Computed values

orthorhombic BaGe (space group Cmcm), spin-orbit: if heavy; anisotropic Eliashberg theory in r2SCAN; anisotropic Migdal–Eliashberg critical temperature T$_c$ (r²SCAN, SOC-corrected where applicable) 0.0 K
YSnRuO6 (space group Pna21); r2SCAN meta-GGA; magnetic moment 0.00 μB per atom